Computed values

| formula | functional | remark | result |
|---|---|---|---|
| I4mm Pb2ZrTiO6(100) [perovskite (110)] on Pca21 Bi2MoO6(100) | r²SCAN+rVV10 | - | work of separation 1.60 J/m²; interface dipole -2.05 eV |
| hafnium(0001) bonded to orthorhombic perovskite-structured lanthanum scandate (010) | r²SCAN+rVV10 | this method failed a lab check: a work of adhesion's change between two substrates | work of separation 1.79 J/m²; work of adhesion (at most twice the metal's surface energy) 1.79 J/m²; contact angle 99 degrees |
| tetragonal tantalum arsenide (001)/sillenite Bi12GeO20(100) | r²SCAN+rVV10 | this method failed a lab check: work of separation | work of separation 1.38 J/m² |
| titanium aluminide (101) bonded to γ-LiAlO2-structured lithium aluminate (100) | r²SCAN+rVV10 | this method failed a lab check: a work of adhesion's change between two substrates | work of separation 1.48 J/m²; work of adhesion (at most twice the metal's surface energy) 1.48 J/m²; contact angle 106 degrees |
| orthorhombic antiperovskite Ca3AsN(100)/rhombohedral CuRhO2(10-14) | r²SCAN+rVV10 | - | work of separation 1.76 J/m² |
| cubic copper niobium selenide (100)/PbFCl-type lanthanum fluorosulfide (001) | r²SCAN+rVV10 | - | work of separation 0.69 J/m²; interface dipole 0.28 eV |
| hexagonal copper(II) sulfide (0001)/rhombohedral bismuth telluride (0001) | r²SCAN+rVV10 | this method failed a lab check: work of separation | work of separation 0.32 J/m² |
| P-4m2 Ga2AsP(001) [zincblende (100)] on F-43m AlP(100), fit 2 | r²SCAN+rVV10 | - | work of separation 3.00 J/m² |
| tetragonal niobium phosphide (001)/rock-salt protactinium nitride (100) | r²SCAN+rVV10 | the work of separation and contact potential missed their lab checks | work of separation 3.51 J/m²; contact potential 1.95 eV |
| cubic aluminum antimonide (100)/chalcopyrite copper indium telluride (001), coincidence cell 3 | r²SCAN+rVV10 | - | work of separation 1.60 J/m² |
| tetragonal Cu2HgSiTe4(110)/trigonal silica(01-11) | r²SCAN+rVV10 | - | work of separation 0.19 J/m²; shortest distance across 3.29 Å; interface dipole 0.37 eV |
| tetragonal niobium arsenide (001)/trigonal Hf2N2S(01-11) | r²SCAN+rVV10 | this method failed a lab check: work of separation | work of separation 1.19 J/m² |
| MAX-phase Zr2InN(0001)/cubic silicon(111) | r²SCAN+rVV10 | this method failed a lab check: work of separation | work of separation 3.41 J/m² |
| cubic SrTl(111)/rhombohedral Bi3Se4(0001) | r²SCAN+rVV10 | - | work of separation 1.84 J/m²; shortest distance across 2.77 Å; contact potential -2.19 eV |
| Pd(001) on Si3N4(10−10) (α-silicon nitride structure) | r²SCAN+rVV10 | this method failed its lab check | work of separation 2.34 J/m²; work of adhesion (at most twice the metal's surface energy) 2.34 J/m²; contact angle 83 degrees |
| rhenium(0001) bonded to berlinite-structured aluminum phosphate (10−12) | r²SCAN+rVV10 | this method failed a lab check: a work of adhesion's change between two substrates | work of separation 0.94 J/m²; work of adhesion (at most twice the metal's surface energy) 0.94 J/m²; contact angle 135 degrees |
| W(110) on SiO2(111) (α-cristobalite structure) | r²SCAN+rVV10 | this method failed a lab check: a work of adhesion's change between two substrates | work of separation 0.54 J/m²; work of adhesion (at most twice the metal's surface energy) 0.54 J/m²; contact angle 149 degrees |
| hexagonal copper(II) sulfide (0001)/C15 MgCu2(111) | r²SCAN+rVV10 | - | work of separation 1.83 J/m²; shortest distance across 2.36 Å; contact potential 1.52 eV |
| I41md TaP(001) on C2/m TaSb2(20-1) | r²SCAN+rVV10 | the work of separation and contact potential missed their lab checks | work of separation 1.66 J/m²; contact potential -0.45 eV |
| P-6m2 MoP(0001) on P3221 SiO2(10-10) | r²SCAN+rVV10 | this method failed a lab check: work of separation | work of separation 2.44 J/m² |
| Cmcm MgTi2O5(110) on I23 Bi12GeO20(100) | r²SCAN+rVV10 | - | work of separation 0.92 J/m²; interface dipole 1.60 eV |
| cubic zinc aluminate (111)/layered lithium niobite (0001) | r²SCAN+rVV10 | - | work of separation 2.80 J/m²; interface dipole 4.08 eV |
| Sn(100) on LiGaO2(100) (β-NaFeO2 structure) | r²SCAN+rVV10 | this method failed a lab check: a work of adhesion's change between two substrates | work of separation 0.59 J/m²; work of adhesion (at most twice the metal's surface energy) 0.59 J/m²; contact angle 90 degrees |
| titanium dioxide (110) (P4_2/mnm)/orthorhombic BaAu2P4(001) | r²SCAN+rVV10 | - | work of separation 0.67 J/m²; shortest distance across 2.61 Å; interface dipole 2.52 eV |